Computed values

Within r²SCAN+U+rVV10, Fe2CdRbCl8 (C2/m, no. 12) is found to have a rubidium 4p occupation number per atom of 6.0, a Rb 4p-band center vs. EF (occupied states) of -10.05 eV, a cadmium 4d occupation number per atom of 10, a Cd 4d-band center vs. EF (occupied states) of -8.19 eV, an iron 3d occupation number per atom of 6.0 and a Fe 3d-band center vs. EF (occupied states) of -5.55 eV.
Within r2SCAN, CuNiBaGe2 (I-4m2, no. 119) is found to have a principal EFG component Vzz at the Ge site of 9.03 ×10²¹ V/m², an EFG asymmetry parameter η at the Ge site of 0.30, an absolute value of the nuclear quadrupole coupling constant of germanium of 42.8 MHz and a frequency of the uppermost Ge NQR line of 7.08 MHz.
AuSn4Sb2 (C2/m) was studied in r²SCAN+rVV10, where its ħω_p equals 4.98 eV, its rms band velocity at the Fermi level equals 9.08 ×10⁵ m/s, its resistivity–mean free path product (ρλ) equals 19.4 ×10⁻¹⁶ Ω m², its min. plasma freq. equals 3.31 eV, its maximum plasma energy ħω_p equals 5.78 eV and its ρ × λ (best axis) equals 15.3 ×10⁻¹⁶ Ω m².
Rh5Ge3 (Pbam, no. 55) was studied in r2SCAN, where its absorption cross section per particle volume (C_abs/V) for a small sphere immersed in water, 400 to 700 nm equals 15 μm²/μm³ and its absorption cross section per particle volume (C_abs/V) for a small sphere immersed in water, 700 to 1350 nm equals 4.0 μm²/μm³.
Within r2SCAN, In2Pt8Mg (Immm, no. 71) is found to have a ΔHf of -0.46 eV per atom.
Within r²SCAN+rVV10, rubidium chloroplatinate (Fm-3m, no. 225) is found to have an average net Bader charge per Rb atom of 0.87 e, an average net Bader charge per Pt atom of 1.07 e and an average net Bader charge per Cl atom of -0.47 e.
Within r2SCAN, InAuS2 (P63/mmc, no. 194) is found to have an energy separation between the two highest valence bands of 0.32 eV.
AgPt6Mn (P4/mmm, no. 123) was studied in r2SCAN, where its manganese 3d occupation number per atom equals 5.5, its Mn 3d-band center vs. EF (occupied states) equals -2.93 eV, its platinum 5d occupation number per atom equals 9.0, its Pt 5d-band center vs. EF (occupied states) equals -3.27 eV, its silver 4d occupation number per atom equals 9.8 and its Ag 4d-band center vs. EF (occupied states) equals -4.52 eV.
Within r²SCAN+rVV10, Th2Tl3NaTe6 (C2/m, no. 12) is found to have a mean Bader atomic volume of sodium of 10.4 Å^3, a mean Bader atomic volume of thallium of 32.6 Å^3, a mean Bader atomic volume of thorium of 24.2 Å^3 and a mean Bader atomic volume of tellurium of 46.0 Å^3.
Within HSE06, CeThO4 (P4/mmm) is found to have a calculated lowest direct bandgap of 3.37 eV, a calculated Eg (with SOC) of 3.12 eV and a calculated min. direct gap (incl. SOC) of 3.25 eV.
niobium(IV) oxide (P21/c, no. 14) was studied in r2SCAN, where its density-of-states mass of conduction electrons equals 1.3 m0, its Nc at 300 K equals 3.9e+19 cm^-3, its energy difference between the first and second conduction bands equals 0.00 eV, its effective mass (holes) equals 2.3 m0, its hole DOS effective mass equals 2.8 m0 and its effective DOS Nv (T = 300 K) equals 1.2e+20 cm^-3.
Within r²SCAN+U, ErFe3(BO3)4 (R32) is found to have an average electron effective mass of 27.00 m0.
Within r2SCAN, Sr2Ca3Mg (Cmmm) is found to have a CIELAB lightness of 87, an a* coordinate in CIELAB color space of 0.00, a yellowness (b*) of 9 and a C* (CIELAB color) of 9.
Within r²SCAN+rVV10, Ta4Co2Se13 (C2/m, no. 12) is found to have a Co-3d N(EF) per eV per Co atom of 0.038, a Ta-5d N(EF) per eV per Ta atom of 0.16 and a Se-4p N(EF) per eV per Se atom of 0.063.
Within r2SCAN, Na3Sr2PdO6 (C2/m) is found to have a ΔHf of -1.73 eV per atom.
Within r²SCAN+U+rVV10, MnKCsCl4 (P21/m, no. 11) is found to have a cell volume per atom of 30.4 Å3/atom.
MnNi2Ir6 (P-1) was studied in r2SCAN, where its N(EF) with SOC equals 0.89 per eV per atom and its cohesive energy Ec including the spin-orbit interaction equals 5.72 eV per atom.
Within r²SCAN+rVV10, GaNaK2As2 (Ibam, no. 72) is found to have an average electron effective mass of 0.21 m0.
Within r2SCAN, ordered K0.5Na1.5CuAs (Pm, no. 6) is found to have a mean Bader atomic volume of potassium of 20.6 Å^3, a mean Bader atomic volume of sodium of 10.8 Å^3, a mean Bader atomic volume of copper of 22.9 Å^3 and a mean Bader atomic volume of arsenic of 40.9 Å^3.
Within r2SCAN, AgBi3O2(PO4)2 (P1) is found to have a phosphorus 3p occupation number per atom of 1.0, a centre of gravity of the occupied P 3p states with respect to the top of the valence band of -6.04 eV, an oxygen 2p occupation number per atom of 5.0 and a centre of gravity of the occupied O 2p states with respect to the top of the valence band of -3.69 eV.
Within r2SCAN, PtRh2La2Si3 (Amm2, no. 38) (remark: metallic, and in good metals electrons carry most of the heat) is found to have a bulk-to-shear modulus ratio of 2.04, a P-wave velocity VP of 5.21 km/s, a transverse speed of sound of 2.83 km/s, a Debye sound velocity vD of 3.16 km/s, a Debye characteristic temperature of 352 K and a minimum lattice contribution to the thermal conductivity of 0.85 W m-1 K-1.
AgTaF6 (C2/m) was studied in HSE06, where its calculated energy gap equals 5.46 eV.
Within r2SCAN, YGeSe (P4/nmm, no. 129) is found to have a spectral extent of optical hyperbolicity of 0.76 eV and an average interband contribution to Im(ε) in the 800–2500 nm range of 11.
Ga2Au2ZrGd (P-6m2, no. 187) was studied in r2SCAN, where its N(EF) with SOC equals 0.43 per eV per atom.